crystal; symmetry; system; functional; remark; DOS near E_F (about ±0.4 eV) [states/eV per atom]
tetragonal C1 La1 Mo2 Si2; P4/mmm; silicon-site tin (Sn_Si), 1 in 8; WC; -; 0.548
tetragonal Ag2 Al1 Ti3; P4/mmm; -; r2SCAN+rVV10; doubtful: the cells may be in different spin or electronic states, so their differences needn't come from the stated change; 0.764
tetragonal Ir1 Sc1 Sn1; P4/nmm; -; OFR2; -; 0.381
cubic Mg1 Rh2; Fd-3m; -; WC; -; 1.088